Computed values

Task: estimate the r²SCAN result for Co2Ti4ScY (Pm, No. 6) (1/1 SL).
Answer: mean distance from Sc to its 2 nearest neighbours 2.697 Å and mean distance from Y to its 2 nearest neighbours 2.735 Å